Simulation summary

formula & symmetry & case & functional & remark & result \\
\hline
RuNiAl₂ & P4/mmm & at 6 GPa & DFT (PBE) & - & near-Fermi-level density of states (DOS, window half-width ≈ 0.2 eV) 0.350 states/eV per atom \\
Zn2SSe & P-4m2 & +0.5% biaxial strain in the (001) plane & DFT (PBEsol) & - & CBM effective mass 0.12 m0 \\
Pt5S3Se7 & Cm & - & optB86b-vdW & - & calculated E_g 0.00 eV \\
In₂GaAlS₆ & P-6m2 & - & DFT (PBEsol) & - & single-crystal elastic constant C13 48.33 GPa; single-crystal elastic constant C33 152.5 GPa; single-crystal elastic constant C44 40.05 GPa; Poisson's ratio (Voigt–Reuss–Hill average) 0.338; v_L (polycrystal) 5.428 km s⁻¹; aggregate shear-wave velocity V_S 2.685 km s⁻¹ \\
Mo₃ReS₅Se₃ & Pm & -1.5% (001) biaxial strain & GFN1-xTB (tight binding) & doubtful: it relaxed to a cell whose proportions differ from the given one's by over 8% & near-Fermi-level density of states (DOS, window half-width ≈ 0.4 eV) 0.291 states/eV per atom; strain energy E_s 3.708 meV atom⁻¹; avg. in-plane stress (+ = tension) -1.956 GPa \\
Mg₂PI & P3m1 & same cell size and shape as Mg₂PBr & HSE06 hybrid DFT & - & calculated E_g^dir 3.604 eV \\
As4S3Te3 & C2/m & - & r2SCAN+rVV10 & - & E_form -0.01 eV per atom \\
IrCu & P-6m2 & uniaxial [1-100] strain of -2.25%, laterally clamped & DFT (PBEsol) & without LO-TO splitting & ω_max(Γ) 258 1/cm \\
SnZrS4 & - & sheet & DFT (PBEsol) & - & nearest-neighbor distance averaged over all atoms 2.526 Å; out-of-plane distance between the outermost atoms 3.204 Å; lattice parameter a 3.633 Å; b-axis length 12.67 Å; average distance from the Sn site to its 6 nearest neighbors 2.574 Å \\
Cr₂O₃S₃ & Cmmm & - & DFT (PBEsol) & - & mean atomic volume 16.1 Å³/atom \\
ZnSnS₂ & P4mm & - & rev-vdW-DF2 & - & mean atomic volume 22.4 Å³/atom \\
FeNiPBr & P3m1 & - & DFT (PBEsol) & - & E_form -0.22 eV per atom \\